Simulation summary

| compound | space group | system | functional | result |
|---|---|---|---|---|
| GeO₂ | No. 9 | (001) biaxial strain, ε = +0.75% | PBE | energy relative to the unstrained cell 0.145 meV/atom; mean in-plane stress, positive in tension 0.468 GPa |
| ordered In₀.₇₅Ga₀.₂₅N | No. 8 | (001) biaxial strain, ε = -2.4% | GFN1-xTB (tight binding) | energy relative to the unstrained cell 7.121 meV/atom; mean in-plane stress, positive in tension -3.012 GPa |
| B1 LaAs | - | (110) biaxial strain, ε = -1% | PBE+D4 | energy relative to the unstrained cell 2.597 meV/atom; mean in-plane stress, positive in tension -1.439 GPa |
| Ge₂SiN₄ | No. 11 | (001) biaxial strain, ε = +0.75% | SevenNet-l3i5 (machine-learned potential) | energy relative to the unstrained cell 1.324 meV/atom; mean in-plane stress, positive in tension 2.393 GPa |
| Al₃P₂As | No. 44 | uniaxially strained by -1.5% along [001] | GFN1-xTB (tight binding) | energy relative to the unstrained cell 0.923 meV/atom; uniaxial stress, positive in tension -0.898 GPa |
| CdSc₆B₂Sb | No. 123 | uniaxially strained by +3.6% along [001] | PET-OMAD-S (machine-learned potential) | energy relative to the unstrained cell 12.20 meV/atom; uniaxial stress, positive in tension 5.470 GPa |
| NaO | P-62m | -0.8% biaxial strain in the (11-20) plane | LDA | energy relative to the unstrained cell 0.651 meV/atom; mean in-plane stress, positive in tension -1.155 GPa |
| BiSbAs2O10 | P-1 | +2% biaxial strain in the (100) plane, other dimensions held | WC | energy relative to the unstrained cell 4.787 meV/atom; mean in-plane stress, positive in tension 2.578 GPa |
| SnHfSrBaO₆ | No. 47 | uniaxial strain ∥ [010]: +1.6%, transverse dimensions constant | r2SCAN+SOC | energy relative to the unstrained cell 3.308 meV/atom; uniaxial stress, positive in tension 4.675 GPa |
| AlGaPSb | No. 156 | shear strain of +1.12% between the [1-100] and [0001] directions | MS2 | energy relative to the unstrained cell 0.298 meV/atom; shear stress 0.346 GPa |
| B6N5P | Cm | +2% biaxial strain in the (010) plane, other dimensions held | PBEsol | energy relative to the unstrained cell 13.53 meV/atom; mean in-plane stress, positive in tension 15.69 GPa |
| InBiSe₂Te | - | nanosheet, in-plane ε_xx = ε_yy = +0.5% | PBEsol | energy relative to the unstrained cell 0.225 meV/atom; mean in-plane stress, positive in tension 0.417 N/m |